Simulation summary

PBEsol on rescaled r2SCAN geometries run on Ru (space group P63/mmc), free-standing 0.27 nm thick (11-20) film, 2 atomic layers, 300 K, current along [0001] (remark: not checked against measurements; functionals differ widely on its moments) finished: ballistic conductance per width (Fermi level shifted by -0.2 eV) = 3.73 G₀/nm, ballistic conductance per width (Fermi level shifted by -0.1 eV) = 3.89 G₀/nm, ballistic conductance per width (Fermi level shifted by +0.1 eV) = 3.44 G₀/nm, ballistic conductance per width (Fermi level shifted by +0.2 eV) = 3.10 G₀/nm
PBEsol + non-self-consistent spin-orbit coupling on rescaled r2SCAN geometries run on MoP (space group #187), isolated 1.12 nm thick (10-10) slab, thickness: 8 atomic layers, non-equivalent faces, top termination: P, top-side adsorbate: H (ordered, 9.7 atoms/nm²), T = 300 K, J ∥ [1-210] (remark: not checked against measurements) finished: ballistic conductance per width (Fermi level shifted by -0.2 eV) = 8.16 G₀/nm, ballistic conductance per width (Fermi level shifted by -0.1 eV) = 7.95 G₀/nm, ballistic conductance per width (Fermi level shifted by +0.1 eV) = 7.51 G₀/nm, ballistic conductance per width (Fermi level shifted by +0.2 eV) = 7.91 G₀/nm